First-principles data

ωB97M-V//ωB97X-D3(BJ) run on dissociative ionization of gas-phase CoH(CO) by electron impact to give Co(CO)⁺ + H + 2e⁻ (remark: not checked against measurements) finished: thermochemical onset at 0 K = 9.68 eV
r2SCAN+rVV10 run on antipolar ZrO₂ (orthorhombic, Pbca, No. 61) with site occupancies of 3.12% La (cation) and 1.56% F (anion), stress-free, one quasi-random Zr31LaO63F cell (remark: not checked against measurements) finished: energy above the polar orthorhombic phase (Pca2_1) = -13.0 meV per formula unit
harmonic transition-state theory on optB88-vdW//rev-vdW-DF2 run on Al(CH₃)₃F(ads) + TiF₃(ads) → Al(CH₃)₂F(ads) + Ti(CH₃)F₃(ads) on Al-terminated γ-TiAl(110) (remark: the same calculation in rev-vdW-DF2 missed its lab check on barriers) finished: log10 of the site-normalized backward rate constant in s⁻¹ at unit coverages, 300 °C = 1.8
PBE0-D3(BJ)//ωB97X-D3(BJ) run on gaseous GeCl4(NMe3), name: tetrachloro(trimethylamine)germanium (remark: not checked against measurements) finished: vertical ionisation energy (VIE) = 10.00 eV, adiabatic ionization potential (cation consists of loosely bound fragments) = 7.48 eV, E(neutral) − E(anion) with both at the neutral equilibrium geometry = 0.82 eV, electron affinity (adiabatic, anion in loosely held pieces) = 2.05 eV, vertical detachment energy of the anion (weakly bound fragments) = 3.16 eV
r2SCAN run on amorphous Ga-Zn oxide (Ga:Zn = 1:1), O atom (bonded to 2 Ga and 1 Zn; 3.66 Å from the defect) at interstitial H (charge -1; as H on metal; nearest metals Ga at 1.6 Å, Zn at 2.4 Å, Ga at 3.0 Å, Ga at 3.2 Å and Zn at 3.3 Å) (remark: such values missed their lab check; a learned potential made the glass; usually not the lowest form at this charge) finished: nuclear quadrupole coupling constant C_Q of ¹⁷O = 5.92 MHz, electric field gradient asymmetry parameter = 0.04
DD-RSH-CAM run on alpha-trisilicon tetranitride, Nb dopant on a Si site (NbSi), on the 6c site with 4 N neighbours at a mean 1.74 Å (remark: less sure for a partly filled d or f shell; this method missed its lab check) finished: (+1/0) defect level above the top of the valence band = 3.39 eV, (+1/0) defect level below the bottom of the conduction band = 3.86 eV, (0/-1) defect level above the top of the valence band = 4.56 eV, (0/-1) defect level below the bottom of the conduction band = 2.69 eV, (-1/-3) defect level above the top of the valence band = 6.36 eV, (-1/-3) defect level below the bottom of the conduction band = 0.90 eV
HSE06-D3(BJ)//r2SCAN+rVV10 run on Ge(100)-2×1 with the dangling bond of every dimer atom saturated by one Br, etch step (*Ge)2GeBr2 + HF(g) → (*Ge)GeBr2F + *GeH (HF breaking the Ge-Ge back bond; once the site has reacted with 1 Br2), 1.28 nm² cell (remark: r2SCAN+rVV10 missed its lab check on barriers; a barrierless path may exist; a higher saddle may lie on the way; a ligand bridges two atoms, which the equation doesn't show; includes the strain of a crowded layer; other bonds change too; the saddle covers only a later part of the step; the saddle covers only part of the step) finished: energy barrier for the reverse reaction = 0.49 eV
r2SCAN run on dysprosium oxide (Dy2O3) (space group Ia-3), substitutional Sn on the Dy site, on the 8a site with 6 O neighbours at a mean 2.28 Å finished: QTAIM charge of the Sn atom with the defect in the +1 charge state = 2.52 e, QTAIM charge of the Sn atom with the defect in the -1 charge state = 1.40 e
r2SCAN+rVV10 run on amorphous Si₃₆N₂₂C₂₈H₅₄ (SiCN:H, [H] = 39 at.%), reaction Si-CH3 + HCl → Si-Cl + CH4 of one molecule with one Si-CH3 bond, at one 1.87 Å bond picked for a low transition state and for a low product, with the attacked Si bonded to 2 N and 2 C, and the leaving C to 3 H and 1 Si at angles of 110°, 111° and 113° to the bond (remark: not checked against measurements; the glass is a bond-switching model) finished: reactant complex energy with respect to the isolated molecule and the empty glass = 0.04 eV
HSE06 ΔSCF on r2SCAN+rVV10 geometries run on H–Si(100)(2×1) with one Si–H bond per dimer atom, C atom (in C10H24MoN3; bonded to 3 H and N; one of 2 alike) of the adsorbed product of the step Si-H* + Mo(NtBu)2(NMe2)2 → Si-Mo(NtBu)2(NMe2)* + HNMe2, coverage 0.85 per nm² (remark: its lab check passed, but had no case like this; the product may have lower forms) finished: binding energy Eb of the carbon 1s level with respect to the vacuum level of the surface without adsorbates (calibrated to one measured line) = 290.64 eV
harmonic transition-state theory on r2SCAN+rVV10//rev-vdW-DF2 run on the reaction CH3C(C)CHC(CH)CH3* + O* → CH3C(C)CHC(C)CH3* + OH* on Ru(0001) (remark: the same calculation in rev-vdW-DF2 missed its lab check on barriers) finished: log10(kf/s⁻¹) at 200 °C, per site at unit coverages = -1.8, log10(kf/s⁻¹) at 300 °C, per site at unit coverages = 0.9, log10(kf/s⁻¹) at 400 °C, per site at unit coverages = 2.8, log10 of the site-normalized backward rate constant in s⁻¹ at unit coverages, 300 °C = 3.5
r2SCAN ΔSCF on r2SCAN+rVV10 geometries run on hydroxyl-covered monoclinic HfO₂(1̄11) with OH densities of 2.3 nm⁻² (terminal) and 2.3 nm⁻² (bridging), C atom (in C2H5S; bonded to 2 H, C and S) of the adsorbed product of the step OH* + EtSH → SEt* + H2O, coverage 0.76 per nm² (remark: not checked against measurements; the product may have lower forms) finished: core-level C 1s binding-energy shift (relative to C bonded to 2 H, C and S in gaseous EtSH) = -1.83 eV, initial-state part of the C 1s shift (relative to C bonded to 2 H, C and S in gaseous EtSH) = -0.27 eV, final-state (screening) part of the C 1s shift (relative to C bonded to 2 H, C and S in gaseous EtSH) = -1.56 eV